First-principles data

1. TcMo₁₂Sc₇O₄₈ (P1): DFT-r2SCAN D_calc 3.16 g cm⁻³, decomposition energy (negative if stable) 11 meV per atom, energy of cohesion 6.07 eV/atom
2. Ga₂Ni₂Sr (Fddd): DFT-r2SCAN D_calc 6.14 g cm⁻³, decomposition energy (negative if stable) 30 meV per atom, energy of cohesion 3.76 eV/atom, density of states at the Fermi energy 0.52 per eV per atom
3. Sc₅SiTe₄ (I4/m): r2SCAN+rVV10 D_calc 5.19 g cm⁻³, decomposition energy (negative if stable) 20 meV per atom, energy of cohesion 4.85 eV/atom, density of states at the Fermi energy 0.43 per eV per atom
4. Ca16MnSn15O48 (P-1): r2SCANh D_calc 5.55 g cm⁻³, decomposition energy (negative if stable) 6 meV per atom
5. InSr₂₆O₂₇ (Fm-3m): r2SCAN0 D_calc 5.15 g cm⁻³, decomposition energy (negative if stable) 35 meV per atom
6. Ba₁₆PO₁₅ (Im-3m): r2SCAN0 D_calc 5.85 g cm⁻³, decomposition energy (negative if stable) 90 meV per atom
7. FeBaF₅ (P2₁2₁2₁): r2SCAN+rVV10 D_calc 4.95 g cm⁻³, decomposition energy (negative if stable) -23 meV per atom, energy of cohesion 5.04 eV/atom; vs experiment: FeBaF5 (phase not stated): density 4.52 g/cm³ (tetragonal, calculated from X-ray cell, X-ray density)
8. AlNi₂Sc₂ (P4/mbm): DFT-r2SCAN D_calc 4.88 g cm⁻³, decomposition energy (negative if stable) 63 meV per atom, energy of cohesion 4.72 eV/atom, density of states at the Fermi energy 0.70 per eV per atom
9. Ba3Ca4Au4 (Immm): r2SCAN+rVV10 D_calc 6.34 g cm⁻³, decomposition energy (negative if stable) 34 meV per atom, energy of cohesion 3.39 eV/atom, density of states at the Fermi energy 0.77 per eV per atom
10. thallium pyrovanadate (P-3m1): DFT-r2SCAN D_calc 7.21 g cm⁻³, decomposition energy (negative if stable) -16 meV per atom, energy of cohesion 4.76 eV/atom; vs experiment: Tl4V2O7 (phase not stated): density 8.21 g/cm³ (292 K)
11. PbPd₈ (I4/mmm): DFT-r2SCAN D_calc 12.43 g cm⁻³, decomposition energy (negative if stable) 5 meV per atom, energy of cohesion 4.09 eV/atom, density of states at the Fermi energy 1.13 per eV per atom
12. ZrHf₁₄AgO₃₂ (P1): PBE0 D_calc 9.58 g cm⁻³, decomposition energy (negative if stable) 69 meV per atom
13. Ni₄SrAs₂ (P4₂/mnm): r2SCAN+rVV10 D_calc 7.70 g cm⁻³, decomposition energy (negative if stable) 100 meV per atom, energy of cohesion 4.41 eV/atom, density of states at the Fermi energy 0.83 per eV per atom
14. SnSb₂Te₄ (R-3m), spin-restricted: r2SCAN+rVV10 D_calc 6.37 g cm⁻³, energy of cohesion 2.90 eV/atom; vs experiment: SnSb2Te4 (trigonal, R-3m): density 6.493 g/cm³ (calculated from lattice parameters)
15. CdAlSbTe (Pmn21): r2SCAN+rVV10 D_calc 5.12 g cm⁻³, decomposition energy (negative if stable) 6 meV per atom, energy of cohesion 2.96 eV/atom
16. MgAg₂GeSe₄ (I-4): DFT-r2SCAN D_calc 5.05 g cm⁻³, decomposition energy (negative if stable) 11 meV per atom, energy of cohesion 3.23 eV/atom